Simulation summary

compound, symmetry, theory, result
GdMg3, Pm-3m, PBE, largest atomic moment 7.46 μB; magnetisation 0.00 T; size of the spin polarisation at Fermi level 0.0 %; lead of parallel spins over the best other order -104.5 meV per magnetic atom
tetragonal Na5InO4, "P-42m, tetragonal", HSE06, calculated least direct gap 3.07 eV
hexagonal LiBaP, "P6_3/mmc, hexagonal", LAK, calculated band gap 1.60 eV
tetragonal Y3BiO4Br4, "P4mm, tetragonal", r2SCAN, energy of formation -2.73 eV per atom
rhombohedral NaNiGaF6, "R3, rhombohedral", r2SCAN+U, density 4.02 g/cm³
orthorhombic Mg2MnH7, "Imm2, orthorhombic", PBEsol, energy of formation -0.24 eV per atom
tetragonal EuRe4B4, "P4_2/n, tetragonal", PBE, shear modulus 116 GPa; Young's modulus 301 GPa
rhombohedral Sc3SbS6, "R3, rhombohedral", r2SCAN+rVV10, net moment 0.00 μB per atom